Calculated properties

Ca2IrO4 in Cmmm, (010) surface, ending in half a plane of IrO2 over O | DFT (r2SCAN) | work function: 4.6 eV